## Ta-doped anatase TiO2 (4 Ta on Ti sites and 1 Ti vacancy per 12 formula units), energetically preferred among sampled configurations, mechanically free, P1 structure, axes a ≤ b of the anatase parent cell
LDA results
remark: not checked against measurements; includes local shifts around the defects
mean polar displacement Δ_Ti along a: 0.016 Å
avg. Ti polar shift ∥ b: 0.006 Å
polar displacement parallel to c averaged over titanium sites: 0.034 Å
ionic polarisation using formal charges: 0.9 μC/cm2

## rutile TiO2 with 1 Ti replaced by Al and 1 by Ta in a supercell of 8 formula units, lowest-energy config. found, stress = 0, SG Cm, ideal rutile axes, a ≤ b
PBEsol results
remark: not checked against measurements; undoped rutile TiO2 comes out much too soft; includes local shifts around the defects
mean polar displacement Δ_Ti along a: 0.024 Å
avg. Ti polar shift ∥ b: 0.024 Å
polar displacement parallel to c averaged over titanium sites: 0.036 Å

## perovskite CaTiO3 with 2 Y for Ca and 1 Ca vacancy in 8 formula units, lowest arrangement found, stress-free, space group Pm, pseudocubic axes a ≤ b ≤ c
PBEsol results
remark: not checked against measurements; the perovskite cell's tilts and polarity may come from its cation order; includes local shifts around the defects
mean polar displacement Δ_Ti along a: 0.000 Å
avg. Ti polar shift ∥ b: 0.045 Å
polar displacement parallel to c averaged over titanium sites: 0.090 Å

## perovskite cell of 8 SrTiO3 units with co-substitution of 1 Sr by La and 1 Ti by Sc, one quasi-random cell, stress-free, space group R3, pseudocubic axes a ≤ b ≤ c
LDA results
remark: not checked against measurements; its symmetry isn't settled; omits the quantum motion that keeps real SrTiO3 non-polar; includes local shifts around the defects
mean polar displacement Δ_Ti along a: 0.041 Å
avg. Ti polar shift ∥ b: 0.041 Å
polar displacement parallel to c averaged over titanium sites: 0.041 Å

## anatase TiO2 with 2 P for Ti and 2 N for O in 8 formula units, lowest arrangement found, stress-free, space group P21, the ideal anatase cell's axes a ≤ b
PBEsol results
remark: not checked against measurements; includes local shifts around the defects
mean polar displacement Δ_Ti along a: 0.019 Å
avg. Ti polar shift ∥ b: 0.019 Å
polar displacement parallel to c averaged over titanium sites: 0.000 Å
ionic polarisation using formal charges: 22.3 μC/cm2

## rutile TiO2 with 2 Ti replaced by La and 1 by W in a supercell of 8 formula units, most stable configuration found, cell and ions fully relaxed, P1 symmetry, ideal rutile axes (a ≤ b)
r2SCAN+rVV10 results
remark: not checked against measurements; the rutile cell is partly reconstructed; undoped rutile TiO2 comes out much too soft; includes local shifts around the defects
mean polar displacement Δ_Ti along a: 0.055 Å
avg. Ti polar shift ∥ b: 0.074 Å
polar displacement parallel to c averaged over titanium sites: 0.239 Å
ionic polarisation using formal charges: 31.3 μC/cm2

## (Lu, F) co-doped rutile TiO2 with 1 Lu replacing Ti and 1 F replacing O in 8 formula units, stress-free orthorhombic cell (Imm2), most stable ordering examined, axes of the rutile prototype with a ≤ b
r2SCAN+rVV10 results
remark: not checked against measurements; undoped rutile TiO2 comes out much too soft; includes local shifts around the defects
mean polar displacement Δ_Ti along a: 0.027 Å
avg. Ti polar shift ∥ b: 0.027 Å
polar displacement parallel to c averaged over titanium sites: 0.000 Å
ionic polarisation using formal charges: 5.5 μC/cm2

## rutile-type TiO2 with 4 Hf substituted for Ti per 8 formula units, single SQS, zero stress, space group Cm, ideal rutile axes with a ≤ b
r2SCAN+rVV10 results
remark: not checked against measurements; undoped rutile TiO2 comes out much too soft; includes local shifts around the defects
mean polar displacement Δ_Ti along a: 0.065 Å
avg. Ti polar shift ∥ b: 0.065 Å
polar displacement parallel to c averaged over titanium sites: 0.012 Å

## anatase TiO2 co-doped with 2 Ga and 1 W on Ti sites per 8 formula units, lowest-energy arrangement identified, unstressed, Cm, a ≤ b in the ideal anatase setting
LDA results
remark: not checked against measurements; includes local shifts around the defects
mean polar displacement Δ_Ti along a: 0.000 Å
avg. Ti polar shift ∥ b: 0.009 Å
polar displacement parallel to c averaged over titanium sites: 0.025 Å
ionic polarisation using formal charges: 2.2 μC/cm2

## anatase TiO2 with 1 Sr for Ti and 2 interstitial H in 16 formula units, lowest arrangement found, stress-free, space group C2, the ideal anatase cell's axes a ≤ b
r2SCAN+rVV10 results
remark: not checked against measurements; includes local shifts around the defects
mean polar displacement Δ_Ti along a: 0.019 Å
avg. Ti polar shift ∥ b: 0.019 Å
polar displacement parallel to c averaged over titanium sites: 0.000 Å
ionic polarisation using formal charges: 2.7 μC/cm2

## rutile-type TiO2 with 2 substitutional Sc on the Ti sublattice and 1 vacancy on the O sublattice per 8-formula-unit cell, most stable configuration found, (101)-oriented film pseudomorphic on SnO2, P1 symmetry, axes of the ideal rutile cell
LDA results
remark: not checked against measurements; undoped rutile TiO2 comes out much too soft; includes local shifts around the defects
mean polar displacement Δ_Ti along a: 0.059 Å
avg. Ti polar shift ∥ b: 0.059 Å
polar displacement parallel to c averaged over titanium sites: 0.001 Å
ionic polarisation using formal charges: 7.4 μC/cm2

## Ba-alloyed RP Sr2TiO4 (1 Sr → Ba per 4 f.u.), P4mm, zero stress, ideal RP cell axes, a ≤ b
r2SCAN+rVV10 results
remark: not checked against measurements; includes local shifts around the defects
mean polar displacement Δ_Ti along a: 0.000 Å
avg. Ti polar shift ∥ b: 0.000 Å
polar displacement parallel to c averaged over titanium sites: 0.000 Å
ionic polarisation using formal charges: 1.0 μC/cm2

## (Al, Cl) co-doped rutile TiO2 with 2 Al replacing Ti and 2 Cl replacing O in 8 formula units, lowest-energy config. found, stress = 0, SG Cm, ideal rutile axes, a ≤ b
PBEsol results
remark: not checked against measurements; undoped rutile TiO2 comes out much too soft; includes local shifts around the defects
mean polar displacement Δ_Ti along a: 0.073 Å
avg. Ti polar shift ∥ b: 0.073 Å
polar displacement parallel to c averaged over titanium sites: 0.047 Å

## perovskite cell of 4 SrTiO3 units with co-substitution of 1 Sr by La and 1 Ti by Al, lowest arrangement found, (110) film clamped to the lattice of SrRuO3, space group P1, pseudocubic axes a ≤ b
PBEsol results
remark: not checked against measurements; functionals disagree on how polar it is; for one orientation of the dopants; omits the quantum motion that keeps real SrTiO3 non-polar; includes local shifts around the defects
mean polar displacement Δ_Ti along a: 0.004 Å
avg. Ti polar shift ∥ b: 0.035 Å
polar displacement parallel to c averaged over titanium sites: 0.005 Å

## rutile-type TiO2 with 1 Hf substituted for Ti per 8 formula units, film of Cm symmetry, (110) orientation, epitaxially clamped to SnO2, axes of the rutile aristotype, a ≤ b convention
LDA results
remark: not checked against measurements; functionals give different space groups; for one orientation of the dopants; undoped rutile TiO2 comes out much too soft; includes local shifts around the defects
mean polar displacement Δ_Ti along a: 0.017 Å
avg. Ti polar shift ∥ b: 0.017 Å
polar displacement parallel to c averaged over titanium sites: 0.163 Å

## rutile-type TiO2 with 2 substitutional Al on the Ti sublattice and 1 vacancy on the O sublattice per 8-formula-unit cell, lowest-energy configuration found, (001) film under -1% biaxial strain, space group Cm, ideal rutile axes with a ≤ b
r2SCAN+rVV10 results
remark: not checked against measurements; undoped rutile TiO2 comes out much too soft; includes local shifts around the defects
mean polar displacement Δ_Ti along a: 0.033 Å
avg. Ti polar shift ∥ b: 0.033 Å
polar displacement parallel to c averaged over titanium sites: 0.044 Å
ionic polarisation using formal charges: 11.5 μC/cm2

## rutile TiO2, (111) film at +1% biaxial strain, space group C2, the ideal rutile cell's axes a ≤ b
PBEsol results
remark: not checked against measurements; undoped rutile TiO2 comes out much too soft
mean polar displacement Δ_Ti along a: 0.000 Å
avg. Ti polar shift ∥ b: 0.000 Å
polar displacement parallel to c averaged over titanium sites: 0.000 Å
ionic polarisation using formal charges: 0.1 μC/cm2

## anatase TiO2 co-doped with 1 Ca and 2 Ta on Ti sites per 16 formula units, energetically preferred among sampled configurations, mechanically free, P1 structure, axes a ≤ b of the anatase parent cell
r2SCAN+rVV10 results
remark: not checked against measurements; includes local shifts around the defects
mean polar displacement Δ_Ti along a: 0.000 Å
avg. Ti polar shift ∥ b: 0.008 Å
polar displacement parallel to c averaged over titanium sites: 0.001 Å

## rutile-type TiO2–HfO2 superlattice with (001) interfaces, 3/3 periodicity in cation planes, stress-free cell, space group Pm, ideal rutile frame with a ≤ b
PBEsol results
remark: not checked against measurements; functionals give different space groups; undoped rutile TiO2 comes out much too soft
mean polar displacement Δ_Ti along a: 0.017 Å
avg. Ti polar shift ∥ b: 0.115 Å
polar displacement parallel to c averaged over titanium sites: 0.000 Å

## rutile TiO2, (100) film strained 50% of the way to the lattice of RuO2, space group Pnn2, the ideal rutile cell's axes
r2SCAN+rVV10 results
remark: not checked against measurements; functionals disagree on how polar it is; undoped rutile TiO2 comes out much too soft
mean polar displacement Δ_Ti along a: 0.000 Å
avg. Ti polar shift ∥ b: 0.000 Å
polar displacement parallel to c averaged over titanium sites: 0.072 Å

## TiO2 (anatase, 16 f.u.) with Ca on 1 of the Ti sites and 2 H in interstitial positions, energetically preferred among sampled configurations, mechanically free, C2 structure, axes a ≤ b of the anatase parent cell
PBEsol results
remark: not checked against measurements; includes local shifts around the defects
mean polar displacement Δ_Ti along a: 0.009 Å
avg. Ti polar shift ∥ b: 0.009 Å
polar displacement parallel to c averaged over titanium sites: 0.000 Å
ionic polarisation using formal charges: 0.5 μC/cm2

## perovskite cell of 4 SrTiO3 units with 1 of its strontium atoms replaced by magnesium, stress-free, space group Pm, pseudocubic axes a ≤ b ≤ c
r2SCAN+rVV10 results
remark: not checked against measurements; omits the quantum motion that keeps real SrTiO3 non-polar; includes local shifts around the defects
mean polar displacement Δ_Ti along a: 0.066 Å
avg. Ti polar shift ∥ b: 0.000 Å
polar displacement parallel to c averaged over titanium sites: 0.217 Å

## (001) SrTiO3/LaAlO3 perovskite SL, alternating 1 and 1 cation layers, zero stress, space group P4bm, pseudocubic axes with a ≤ b
r2SCAN+rVV10 results
remark: not checked against measurements; omits the quantum motion that keeps real SrTiO3 non-polar
mean polar displacement Δ_Ti along a: 0.000 Å
avg. Ti polar shift ∥ b: 0.000 Å
polar displacement parallel to c averaged over titanium sites: 0.049 Å
ionic polarisation using formal charges: 0.4 μC/cm2

## perovskite cell of 4 SrTiO3 units with 1 of its strontium atoms replaced by barium, (001) film clamped to the lattice of LaNiO3, space group Cmm2, pseudocubic axes a ≤ b
PBEsol results
remark: not checked against measurements; for one orientation of the dopants; omits the quantum motion that keeps real SrTiO3 non-polar; includes local shifts around the defects
mean polar displacement Δ_Ti along a: 0.000 Å
avg. Ti polar shift ∥ b: 0.000 Å
polar displacement parallel to c averaged over titanium sites: 0.189 Å

## SrTiO3 (perovskite), (001) film at +0.5% biaxial strain, space group Ima2, pseudocubic axes a ≤ b
PBEsol results
remark: not checked against measurements; its symmetry isn't settled; omits the quantum motion that keeps real SrTiO3 non-polar
mean polar displacement Δ_Ti along a: 0.072 Å
avg. Ti polar shift ∥ b: 0.072 Å
polar displacement parallel to c averaged over titanium sites: 0.000 Å

## perovskite cell of 8 SrTiO3 units with 4 of its strontium atoms replaced by calcium, one quasi-random cell, (110) film clamped to the lattice of SrRuO3, space group P1, pseudocubic axes a ≤ b
r2SCAN+rVV10 results
remark: not checked against measurements; the perovskite cell's tilts and polarity may come from its cation order; functionals give different space groups; for one orientation of the dopants; omits the quantum motion that keeps real SrTiO3 non-polar; includes local shifts around the defects
mean polar displacement Δ_Ti along a: 0.028 Å
avg. Ti polar shift ∥ b: 0.155 Å
polar displacement parallel to c averaged over titanium sites: 0.020 Å

## Ruddlesden-Popper Sr4Ti3O10, (001) film clamped to the lattice of SrMoO3, space group Aea2, the ideal Ruddlesden-Popper cell's axes a ≤ b
LDA results
remark: not checked against measurements
mean polar displacement Δ_Ti along a: 0.066 Å
avg. Ti polar shift ∥ b: 0.066 Å
polar displacement parallel to c averaged over titanium sites: 0.000 Å

## anatase-phase TiO2 with 2 Dy substituted for Ti and 1 O atom removed in a cell of 12 formula units, energetically preferred among sampled configurations, mechanically free, P1 structure, axes a ≤ b of the anatase parent cell
PBEsol results
remark: not checked against measurements; the anatase cell is partly reconstructed; includes local shifts around the defects
mean polar displacement Δ_Ti along a: 0.044 Å
avg. Ti polar shift ∥ b: 0.057 Å
polar displacement parallel to c averaged over titanium sites: 0.108 Å

## rutile-type TiO2–ZrO2 superlattice with (100) interfaces, alternating 5 and 1 cation layers, zero stress, space group P2, axes of the ideal rutile cell
LDA results
remark: not checked against measurements; the rutile cell can't hold a distortion that may lower it; functionals disagree on how polar it is; its symmetry isn't settled; undoped rutile TiO2 comes out much too soft
mean polar displacement Δ_Ti along a: 0.000 Å
avg. Ti polar shift ∥ b: 0.000 Å
polar displacement parallel to c averaged over titanium sites: 0.017 Å

## rutile-type TiO2 with 2 substitutional Al on the Ti sublattice and 1 vacancy on the O sublattice per 12-formula-unit cell, lowest-energy configuration found, zero stress, space group Pm, axes of the ideal rutile cell with a ≤ b
PBEsol results
remark: not checked against measurements; undoped rutile TiO2 comes out much too soft; includes local shifts around the defects
mean polar displacement Δ_Ti along a: 0.004 Å
avg. Ti polar shift ∥ b: 0.004 Å
polar displacement parallel to c averaged over titanium sites: 0.038 Å

## rutile TiO2 with 6 Sn for Ti in 8 formula units, one quasi-random cell, stress-free, space group Cm, the ideal rutile cell's axes a ≤ b
PBEsol results
remark: not checked against measurements; functionals disagree on whether it's polar; undoped rutile TiO2 comes out much too soft; includes local shifts around the defects
mean polar displacement Δ_Ti along a: 0.072 Å
avg. Ti polar shift ∥ b: 0.072 Å
polar displacement parallel to c averaged over titanium sites: 0.009 Å
ionic polarisation using formal charges: 4.9 μC/cm2

## anatase TiO2 with 1 In for Ti and 1 P for Ti in 8 formula units, lowest arrangement found, stress-free, space group Cm, the ideal anatase cell's axes a ≤ b
r2SCAN+rVV10 results
remark: not checked against measurements; includes local shifts around the defects
mean polar displacement Δ_Ti along a: 0.000 Å
avg. Ti polar shift ∥ b: 0.027 Å
polar displacement parallel to c averaged over titanium sites: 0.024 Å